1. K2B6H6 in Fm-3m, cubic: hybrid DFT (HSE06) electronic part of the relative permittivity (ε_el) 2.73, refraction index 1.65, birefringence 0.000, reflectance in the transparent region below the gap 0.060, optical polarizability 14.8 Å³ per formula unit
2. C10H10Br4MnN2 in C2/c, monoclinic: r2SCAN+rVV10 upper limit of the phonon spectrum 3274 cm^-1, ω_LO,max at Γ 3274 cm^-1, centroid of the phonon DOS 1021 cm^-1, Debye temp. (from avg. phonon frequency) 1959 K, largest phonon DOS gap 1505 cm^-1, zero-point energy (ZPE) 189.9 meV/atom
3. platinum bismuth selenide Pt3Bi2Se2 in I213, cubic, conduction electrons: HSE06+SOC Seebeck coefficient (1e+18 cm⁻³ doping, 300 K) -7 μV/K, Seebeck coefficient (1e+19 cm⁻³ doping, 300 K) -7 μV/K, Seebeck coefficient (1e+20 cm⁻³ doping, 300 K) -6 μV/K, Seebeck coefficient (1e+21 cm⁻³ doping, 300 K) -3 μV/K
4. ordered Hf0.25Ti0.75O2 in P-1, triclinic: DFT (r2SCAN) specific heat at constant volume at 298 K 0.485 J/(g K)
5. Na3GeTe3 in P21/c: r2SCAN+rVV10 average Na vibrational frequency ω_av 119 cm^-1, average Ge vibrational frequency ω_av 187 cm^-1, average Te vibrational frequency ω_av 82 cm^-1
6. LaCoC2 in Cc, electrons: HSE06+SOC Seebeck coefficient (1e+18 cm⁻³ doping, 300 K) -497 μV/K, Seebeck coefficient (1e+19 cm⁻³ doping, 300 K) -342 μV/K, Seebeck coefficient (1e+20 cm⁻³ doping, 300 K) -157 μV/K, Seebeck coefficient (1e+21 cm⁻³ doping, 300 K) -49 μV/K
7. YNiGa5 intermetallic in P4/mmm, tetragonal: DFT (r2SCAN) superconducting energy gap 0.12 meV, London penetration length 41 nm, coherence length 920 nm, renormalized Sommerfeld coefficient γ_0(1 + λ_ep) 8.5 mJ/(K² mol of formula units), spin-summed density of states at the Fermi energy 0.35 per eV per atom, ω_p 5.9 eV
8. Pd6AlSe2 in I4mm: DFT (r2SCAN) electron–phonon coupling constant λ 0.51, partial λ of the lowest three phonon branches relative to λ_tot 39 %, superconducting critical temperature T_c 0.70 K, T_c (anisotropic) 0.84 K, T_c^McMillan 0.82 K, critical temperature T_c estimated with the Allen–Dynes equation 0.84 K
9. strontium tin selenide Sr2SnSe3 in Immm, orthorhombic, valence-band holes: HSE06+SOC Seebeck coefficient (1e+18 cm⁻³ doping, 300 K) 619 μV/K, Seebeck coefficient (1e+19 cm⁻³ doping, 300 K) 421 μV/K, Seebeck coefficient (1e+20 cm⁻³ doping, 300 K) 225 μV/K, Seebeck coefficient (1e+21 cm⁻³ doping, 300 K) 51 μV/K
10. barium erbium copper selenide BaErCuSe3 in Cmcm, orthorhombic, temp. 600 K: r2SCAN+rVV10 cubic force at classical thermal amplitudes (% of harmonic) 28, 4ph percentage of the scattering rate of heat-carrying modes 16, percentage contribution of tunneling to thermal conductivity 13
11. EuAsO4 in I41/amd, tetragonal: DFT (r2SCAN) closest As–O contact distance 1.69 Å, closest Eu–O contact distance 2.36 Å
12. columbite-type V2MgO6 in Pbcn, orthorhombic, conduction electrons: r2SCAN+SOC (remark: The electrons are so heavy that they may hop rather than move in bands, which the calculation assumes) Seebeck coefficient (1e+18 cm⁻³ doping, 600 K) -813 μV/K, Seebeck coefficient (1e+19 cm⁻³ doping, 600 K) -615 μV/K, Seebeck coefficient (1e+20 cm⁻³ doping, 600 K) -417 μV/K, Seebeck coefficient (1e+21 cm⁻³ doping, 600 K) -222 μV/K
13. indium selenide In3Se2 in R-3m, rhombohedral: DFT (r2SCAN) superconducting transition temperature for μ* = 0.10 1.0 K, superconducting transition temperature for μ* = 0.16 0.27 K
14. tetragonal SiS2 in I-42d, tetragonal: hybrid DFT (HSE06) electronic part of the relative permittivity (ε_el) 4.70, refraction index 2.17, birefringence 0.019, reflectance in the transparent region below the gap 0.136, optical polarizability 8.84 Å³ per formula unit
15. barium hafnium oxide BaHf2O5 in C2/m, monoclinic: DFT (r2SCAN) electronic part of the relative permittivity (ε_el) 3.96, ε_0 − ε_∞ 22.7, refraction index 1.99, birefringence 0.025, reflectance in the transparent region below the gap 0.110, optical polarizability 14.1 Å³ per formula unit
16. MgMnC2O6 in R-3, rhombohedral, temp. 600 K: r2SCAN+U cubic force at classical thermal amplitudes (% of harmonic) 17, 4ph percentage of the scattering rate of heat-carrying modes 18, percentage contribution of tunneling to thermal conductivity 13